First-principles data

According to HSE, O-vacancy defect near the interface of an amorphous HfO2 film on amorphous Al2O3 (d_int = 0.1 Å (in a-Al2O3, from interface #1)) (remark: one site in one model; shallow levels aren't counted; the defect moves or rebonds away from this site; a lower structure may be missing) has a stable charge state q at EF = EV (amorphous HfO2) of 2 e and a stable charge state at the CBM of amorphous HfO2 of -2 e.
According to r²SCAN on HSE06 geometries, Be substituting for Si complexed with F substituting for C in 4H-carborundum [P63mc, No. 186] (4H polytype, charge 0, spin 1/2, on the hexagonal site of Si and the quasi-cubic site of C, about C1 symmetry, nucleus: Si with 4 C at 1.88 to 1.89 Å, 2.91 Å from the atom with the most spin) (remark: this charge is never the stable one; the isotropic part lacks core polarization) has an isotropic HFCC of ²⁹Si of -36.5 MHz and an anisotropic part b of the silicon-29 hyperfine interaction (where A∥ = a + 2b) of -2.20 MHz.
At the RPBE//rev-vdW-DF2 level, breakdown of Al(CH3)3* into Al(CH3)2* and CH3* on an Mo(110) surface carrying a preadsorbed O layer of 6.2 atoms per nm² (supercell area of 1.12 nm²) (remark: an adsorbed state may be short-lived) shows a forward activation barrier from the adsorbed reactant of 0.05 eV.
At the r²SCAN + one-dimensional multiphonon theory with HSE06 coupling level, a C substitutional complexed with a P substitutional in diamond-cubic germanium (total magnetic moment 1 μB for q = 0 and 0 μB for q = -1) (remark: the pair isn't bound at some charges; such values missed their lab check badly, and real capture can be far faster) shows an electron trapping cross-section at room temperature, direct multiphonon mechanism, trap charge 0 before capture of 3.7e-15 cm².
According to B3LYP-D4/C-PCM, the first transition state in the aqueous cleavage of the Si-O bond of Si(OSiH3)(OH)2-OH (a cluster model of SiO2) by HO2⁻ (keeping its O-O bond) (3 further explicit waters, etchant at 1 mol/L, associative path; at this point: Si-O forms) has a Si-O bond distance (bond to the leaving group) of 1.653 Å, a magnitude of the unstable-mode frequency of 126 1/cm, a r(Si–O, forming) of 2.269 Å and an entering group–reaction centre–leaving group angle of 83 degrees.
At the HSE06 on r²SCAN geometries level, an O atom (bonded to 3 In and 1 Zn; 2.72 Å from the defect) at an O vacancy holding two H (charge 0; as two H on metals; the missing O was bonded to 2 In and 1 Zn; nearest metals Zn at 2.0 Å, In at 2.2 Å, In at 2.5 Å, Zn at 2.7 Å and In at 3.5 Å) in a-InZnO (In:Zn = 5:1) (remark: such values missed their lab check; a learned potential made the glass; includes a lasting rearrangement of the glass) shows a ¹⁷O quadrupole coupling constant (C_Q) of 2.17 MHz.
According to HSE06 on r²SCAN geometries, an O atom (bonded to 2 In, 1 Ga and 1 Zn; 3.07 Å from the defect) at an O vacancy (charge +2; the missing O was bonded to 1 In and 2 Ga; nearest metals Ga at 2.0 Å, In at 2.1 Å, In at 2.8 Å, Ga at 3.0 Å and Ga at 3.1 Å) in a-InGaZnO4 model prepared by cooling at 270 K/ps (remark: such values missed their lab check; a learned potential made the glass) has a ¹⁷O quadrupole coupling constant (C_Q) of 4.29 MHz.
At the optB86b-vdW level, ZrSSe/PtSe2 heterobilayer (top/bottom) in AbC/CaB stacking, upper layer Se-Zr-S bottom to top (stacking written from the bottom layer up, anion sites capitalized, lattice mismatch fully accommodated by strain) (remark: not checked against measurements; sensitive to the choice of valence shells) shows a bilayer energy minus that of the AbC AbC stacking sequence of 105.71 meV per unit cell and an interlayer separation measured between the facing planes of atoms of 3.638 Å.
At the RPBE//rev-vdW-DF2 level, the elementary step Rh(hfac)(CO)2* → Rh(CF3C(O)CC(CF3)O)(CO)2* + H* on O-precovered Rh(111) (7.6 O/nm²) (1.57 nm² cell, hfac: hexafluoroacetylacetonate) (remark: the layer rearranges into a higher form than its reference, and a lower one may exist; the layer has a lower arrangement that the search missed; the barrier may be too high, as the path starts above the reactants' lowest state; the surface itself rearranges; the search may have missed a lower arrangement of the layer; the reactant is unbound in this method, so this means little) shows a forward activation barrier from the adsorbed reactant of 3.36 eV.
At the CCSD(T)//ωB97X-D3(BJ) level, electron ionization of gaseous Co(CO)2(NO)(NH3) with neutral loss of Co(CO)2(NO) to leave NH3⁺ and 2 free electrons (remark: not checked against measurements; some of this molecule's thresholds have a large triples correction) shows a thermochemical threshold at 0 K of 11.28 eV.
According to r²SCAN, cleavage fracture on (110) planes in aluminium nitride (AlN) [F-43m, No. 216] (cleavage across an interplanar gap of 1.54 Å, exposing Al and N atoms on each side) (remark: not checked against measurements) has a relaxed work of separation W_sep in the 1×1 surface cell (both surfaces combined) of 5.08 J m⁻², a rigid W_sep (both faces together, unrelaxed) of 6.28 J m⁻², a peak tensile stress in unrelaxed cleavage of 45.8 GPa, a crack opening at the maximum of the traction–separation curve of 0.52 Å and an ideal work of separation per severed bond (no relaxation) of 2.64 eV.
According to G0W0@ωB97X-D3(BJ)//ωB97X-D3(BJ), gaseous IrCl2Br2 (name: dibromodichloroiridium) (remark: not checked against measurements; a ground state's spin is unsure) has a binding energy of the occupied level numbered 13 from the HOMO, degenerate sets counted once of 13.7 eV, a binding energy of the occupied level numbered 14 from the HOMO, degenerate sets counted once of 13.8 eV, a binding energy of the occupied level numbered 15 from the HOMO, degenerate sets counted once of 13.9 eV, a binding energy of the occupied level numbered 16 from the HOMO, degenerate sets counted once of 13.9 eV, a binding energy of the occupied level numbered 17 from the HOMO, degenerate sets counted once of 14.2 eV and a binding energy of the occupied level numbered 18 from the HOMO, degenerate sets counted once of 14.6 eV.